GGA-PBE predicts that the Sb_Zn defect in Mg5ZnO6 (space group P2/m, #10) (on 1 of 4 sublattice sites) has a lattice constant a of 5.291 Å, a lattice constant b of 3.047 Å, a lattice constant c of 7.508 Å, a mean distance from the doped site to its 6 nearest neighbours of 2.297 Å and a change in volume per atom of 4.198 %. GGA-PBEsol predicts that the O_N defect (site 1 of 3) in Hf3CN2 (space group P2/m, #10) (on 1 of 8 sublattice sites) has a lattice constant a of 5.562 Å, a lattice constant b of 3.207 Å, a lattice constant c of 7.831 Å, a mean distance from the doped site to its 6 nearest neighbours of 2.326 Å and a change in volume per atom of 0.137 %. GGA-PBEsol gives O substituting for N (next to 3 Si) in Zr3Si3N8 (space group R3) (1 in 16) a lattice constant a of 9.250 Å, a lattice constant c of 6.719 Å, a mean distance from the doped site to its 3 nearest neighbours of 1.894 Å and a change in volume per atom of 1.680 %. r²SCAN gives Se substituting for Br in Li3Cl2Br (space group C2/m) (1 in 5) a lattice constant a of 6.387 Å, a lattice constant b of 11.23 Å, a lattice constant c of 3.619 Å, a mean distance from the doped site to its 6 nearest neighbours of 2.677 Å and a change in volume per atom of 0.220 %. GGA-PBE gives ilmenite-type NiTiO3 a lattice constant a of 5.066 Å and a lattice constant c of 13.82 Å. As measured, it has a = 5.039, c = 13.811 Å (ilmenite type). GGA-PBE predicts that ordered InP0.5Sb0.5 (space group P3m1, #156) has a lattice constant a of 4.436 Å and a lattice constant c of 7.325 Å. GGA-PBE gives Nb2C (space group P-3m1, #164) a lattice constant a of 3.134 Å and a lattice constant c of 4.987 Å. In experiments on Nb2C (P-3m1), a = 3.128, c = 4.974 Å (Mo2C type, pseudohexagonal). GGA-PBEsol predicts that Mg3Zn2O5 (space group Immm) has a lattice constant a of 2.998 Å, a lattice constant b of 4.233 Å and a lattice constant c of 14.98 Å. GGA-PBEsol predicts that HfZrTiN3 (space group Imm2, #44) has a lattice constant a of 3.137 Å, a lattice constant b of 4.438 Å and a lattice constant c of 9.399 Å. GGA-PBEsol predicts that Mn substituting for Ni in CoNiSi (space group F-43m) (1 in 8) has a lattice constant a of 5.292 Å, a mean distance from the doped site to its 8 nearest neighbours of 2.276 Å and a change in volume per atom of -0.356 %. GGA-PBEsol predicts that Cd2AsBr (space group P3m1, #156) has a lattice constant a of 4.165 Å, a lattice constant c of 7.066 Å, a density of 5.939 g/cm³, a mean distance to the nearest neighbour of 2.710 Å and a shortest distance between two atoms of 2.687 Å. r²SCAN predicts that the As_Sn defect in GeSi2C2Sn (space group I-4m2, #119) (on 1 of 5 sublattice sites) has a lattice constant a of 3.488 Å, a lattice constant c of 14.95 Å, a mean distance from the doped site to its 4 nearest neighbours of 2.000 Å and a change in volume per atom of -1.862 %. GGA-PBEsol predicts that the Se_As defect in ordered GaP0.5As0.5 (space group Cm, #8) (-0.75% (11-20) biaxial strain ({110} of the parent cubic lattice), 25% Se-doped) has a lattice constant a of 6.743 Å, a lattice constant b of 3.990 Å, a lattice constant c of 6.745 Å, a mean distance from the doped site to its 4 nearest neighbours of 2.523 Å and a change in volume per atom of 1.315 %. r²SCAN predicts that Ga substituting for Ge in GeSi9 (space group R3m) (1 in 4) has a lattice constant a of 3.858 Å, a lattice constant c of 47.41 Å, a mean distance from the doped site to its 4 nearest neighbours of 2.387 Å and a change in volume per atom of 0.087 %. GGA-PBE gives zinc-blende InAs (space group F-43m) a lattice constant a of 6.187 Å. Measurements on InAs (F-43m) find a = 6.06 Å (unstrained). GGA-PBE gives CdZn2Te3 (space group P3m1, #156) a lattice constant a of 4.467 Å and a lattice constant c of 11.01 Å. GGA-PBE gives the Sr_Rb defect in ordered Rb0.5K0.5Cl (space group P4/mmm, #123) (with 25% strontium) a lattice constant a of 4.034 Å, a lattice constant c of 16.04 Å, a mean distance from the doped site to its 8 nearest neighbours of 3.482 Å and a change in volume per atom of 8.324 %. GGA-PBE predicts that the Ga_Si defect in ZnSiO3 (space group R32, #155) (with 12.5% gallium) has a lattice constant a of 4.990 Å, a lattice constant c of 13.01 Å, a mean distance from the doped site to its 6 nearest neighbours of 2.014 Å and a change in volume per atom of 1.704 %. GGA-PBEsol gives Ir2SbAsS2 (space group P21, #4) a lattice constant a of 5.908 Å, a lattice constant b of 5.908 Å and a lattice constant c of 5.916 Å. r²SCAN gives Ta substituting for Zr in ZrCuSi2 (space group P4/nmm) (25% Ta) a lattice constant a of 3.653 Å, a lattice constant c of 9.006 Å, a mean distance from the doped site to its 12 nearest neighbours of 2.813 Å and a change in volume per atom of -2.911 %. GGA-PBE gives ordered AlP0.5As0.5 (space group P3m1, #156) a lattice constant a of 3.969 Å and a lattice constant c of 6.514 Å. GGA-PBEsol gives the Sn_In defect in ordered InSb0.5As0.5 (space group P-4m2, #115) (on 1 of 16 sublattice sites) a lattice constant a of 4.471 Å, a lattice constant c of 6.322 Å, a mean distance from the doped site to its 4 nearest neighbours of 2.755 Å and a change in volume per atom of 0.733 %. GGA-PBEsol gives Pb4SnSe4Te (space group Cm, #8) a lattice constant a of 7.520 Å, a lattice constant b of 4.341 Å and a lattice constant c of 17.90 Å. GGA-PBEsol gives SrMnCoAs2 (space group I-4m2, #119) a lattice constant a of 3.903 Å and a lattice constant c of 11.70 Å. GGA-PBE predicts that AgPdAl2 (space group Fm-3m, #225) has a lattice constant a of 6.269 Å, a density of 7.232 g/cm³, a mean distance to the nearest neighbour of 2.715 Å and a shortest distance between two atoms of 2.715 Å. PBE+D3(BJ) predicts that the As_Se defect (next to 3 Mo) in ordered Mo0.5W0.5Se2 (space group P-6m2, #187) (on 1 of 16 sublattice sites) has a lattice constant a of 3.286 Å, a lattice constant c of 12.53 Å, a mean distance from the doped site to its 3 nearest neighbours of 2.522 Å and a change in volume per atom of -1.062 %. GGA-PBE gives Cu3TaS2Te2 (space group Cmm2, #35) a lattice constant a of 8.022 Å, a lattice constant b of 8.402 Å, a lattice constant c of 5.760 Å, a density of 5.910 g/cm³, a mean distance to the nearest neighbour of 2.417 Å and a mean distance from Cu to its 6 nearest neighbours of 2.638 Å. r2SCAN+D3(BJ) gives MoSnS4 (space group P-6m2, #187) a lattice constant a of 3.375 Å and a lattice constant c of 12.19 Å. GGA-PBEsol gives Pb5SnS4Se2 (space group P1, #1) a lattice constant a of 4.206 Å, a lattice constant b of 8.420 Å and a lattice constant c of 9.399 Å. GGA-PBE predicts that the Li_Au defect in W2AuAl5 (space group P4/mmm, #123) (on 1 of 4 sublattice sites) has a lattice constant a of 3.865 Å, a lattice constant c of 8.289 Å, a mean distance from the doped site to its 12 nearest neighbours of 2.729 Å and a change in volume per atom of -1.549 %. GGA-PBE gives the In_Cd defect in CdZn2O3 (space group P3m1, #156) (on 1 of 4 sublattice sites) a lattice constant a of 3.370 Å, a lattice constant c of 8.398 Å, a mean distance from the doped site to its 4 nearest neighbours of 2.097 Å and a change in volume per atom of 0.177 %. PBE+D3(BJ) gives the Ta_Sn defect in SnGeSSe3 (space group P3m1, #156) ((0001)-oriented, in-plane biaxial strain of -1.6%, 1 of 4 sites doped) a lattice constant a of 3.623 Å, a lattice constant c of 11.95 Å, a mean distance from the doped site to its 6 nearest neighbours of 2.534 Å and a change in volume per atom of -0.475 %.